ordered In0.25Al0.75N in P21, No. 4 | DFT-HSE06 | unit-cell parameter a 5.556 Å | cell parameter along the b axis 5.133 Å | c-axis lattice parameter 6.430 Å
B2 NiMn, Hf_{Ni}, 1-in-16 replacement | DFT-r2SCAN | substitutional energy 1.6 eV
GaSI in Pmn21, neutral S vacancy, 36-atom cell | HSE06+D3(BJ) | theoretical widest DOS gap near the Fermi level EF 0.827 eV | theoretical occupied-unoccupied gap 0.610 eV
In7GaAsSb7 in Cm, No. 8, S_{Sb} (site 1 of 7), 1-in-21 replacement | DFT (LDA) (remark: doubtful: it includes the strain energy of another functional's geometry) | substitutional energy -0.6 eV
CoPtCu (110) surface in P4mm, No. 99, 3.8 Å thick | r2SCAN+rVV10 | magnetization M 0.8 Bohr magnetons per atom
α-diplatinum silicide, Hf_{Pt}, 1-in-16 replacement | vdW-DF3-opt2 | electronic density of states near the Fermi level (within about 0.4 eV) 0.386 states/eV per atom
O′3-type Na3SbCo2O6 | DFT-r2SCAN (remark: doubtful: the run may have ended in a false, metastable or unconverged electronic or spin state) | ΔHf -1.6 eV/atom
ordered Cs0.75Rb0.25Br in I4/mmm, No. 139, O_{i}[0], 32-atom host supercell | DFT-HSE06 | theoretical widest DOS gap near the Fermi level EF 4.476 eV | theoretical occupied-unoccupied gap 4.476 eV
V5Ge (100) surface in Cmmm, No. 65, 4.1 Å thick | DFT-PBEsol | E_vac − EF 4.7 eV
Ti2V2AlN3 in P63/mmc | DFT-PBEsol | compression modulus 230 GPa
Ni5Cu (101) surface in P4/mmm, No. 123, 4.8 Å thick | DFT-PBEsol | average nearest-neighbor distance 2.348 Å | film thickness (nucleus to nucleus) 4.121 Å | minimum atomic pair distance r_min 2.256 Å
Cu4As (110) surface in I4/m, No. 87, 8.2 Å thick | N12 | surface formation energy 0.4 J m⁻²
Mn2Ni2Co in Cm | PBEsol+DMFT | theoretical E_gap 0.0 eV
Au3Ag (100) surface in I4/mmm, No. 139, 4.1 Å thick | r2SCAN+SOC (remark: doubtful: it includes the strain energy of another functional's geometry) | surface formation energy 1.1 J m⁻²
RbAgO2 in Pmmm, neutral Ag interstitial, 32-atom cell | PBEsol+D3(BJ) (remark: doubtful: the moment doesn't fit the electron count, so bands are partly filled on this k-mesh) | theoretical widest DOS gap near the Fermi level EF 0.314 eV | theoretical occupied-unoccupied gap 0.000 eV
BaSrSi in Pnma, (100) surface, 8.4 Å film | r2SCAN+SOC | theoretical smallest direct gap 0.300 eV